Calculated properties

[DFT (PBEsol)] cubic iridium (Ir) in Fm-3m, cubic, randomly distributed Nb_Ir substitutional defects, c = 12.0/100 per lattice site: density of states at the Fermi level = 0.82 states/(eV atom)
[HSE06-D3//r2SCAN+rVV10] C2H4 on clean GaAs(110), molecular adsorption, coverage 0.74 nm⁻² (remark: the same calculation in r2SCAN+rVV10 missed its lab check): adsorption energy (negative if bound) = -0.61 eV
[collision-limit rate theory on CCSD(T)//ωB97X-D3(BJ)] protonolysis reaction SnCl2(g) + CH3CH2OH(g) → Sn(CH3CH2O)Cl(g) + HCl(g) (remark: the same calculation in ωB97M-V missed its lab check on rates; no saddle was found, and the real rate may be far lower): log10 of an upper bound on the rate constant in cm³ molecule⁻¹ s⁻¹ (100 °C, high-pressure limit) = -16.2, log10 of an upper bound on the rate constant in cm³ molecule⁻¹ s⁻¹ (200 °C, high-pressure limit) = -15.0, log10 of an upper bound on the rate constant in cm³ molecule⁻¹ s⁻¹ (300 °C, high-pressure limit) = -14.2, log10 of an upper bound on the rate constant in cm³ molecule⁻¹ s⁻¹ (400 °C, high-pressure limit) = -13.6
[RPBE//r2SCAN+rVV10] H-terminated 4H-SiC(0001) (one H per surface Si atom), etch step (*C)3Si• + C2F6(g) → (*C)3SiF + CF3(CF2)(g) (the dangling bond taking F from C2F6), 0.98 nm² slab model (remark: not checked against measurements; on the hexagonally stacked one of this polytype's two terraces): adsorption energy before reaction (negative if bound) = 0.07 eV, reaction energy (from the separated reactants to the separated products) = -1.15 eV, reaction energy (from the separated reactants to the adsorbed products, before desorption) = -1.07 eV, desorption energy of the gaseous product = -0.08 eV
[hybrid DFT (HSE06)] cubic yttria, substitutional Hf on the Y site adjacent to substitutional N on the O site, charge -1, spin 1/2, on the Y site with 6 O at a mean 2.28 Å, about C1 symmetry, nucleus: Y with 6 O at 2.28 to 2.36 Å, with the most spin: net spin on the atom (in its Voronoi cell) = 0.175 electrons, net s spin on the atom (in its PAW sphere) = 0.011 electrons, net p spin on the atom (in its PAW sphere) = 0.019 electrons, net d spin on the atom (in its PAW sphere) = 0.092 electrons, net f spin on the atom (in its PAW sphere) = 0.003 electrons
[ωB97M-V//ωB97X-D3(BJ)] gas-phase ion-pair formation e⁻ + SnH(NMe2)2 → SnH(NMe2)⁻ + NMe2⁺ (rearranged) + e⁻ (remark: not checked against measurements): thermochemical threshold energy at 0 K = 6.12 eV
[detailed balance with unit sticking on rev-vdW-DF2] CH3C(CH2)CH3 adsorbed on Ni(111) (remark: this method missed its lab check on binding energies): log10 of the desorption rate constant in s⁻¹ (200 °C) = 5.8, log10 of the desorption rate constant in s⁻¹ (300 °C) = 7.8, log10 of the desorption rate constant in s⁻¹ (400 °C) = 9.2
[PBEsol on r2SCAN geometries] MoP in P-6m2, Os migration by the vacancy mechanism, on Mo's site, paired with a vacancy of Mo (remark: not checked against measurements; a structure wasn't relaxed in its final electronic state): solute-vacancy binding energy (positive if they attract) = 0.22 eV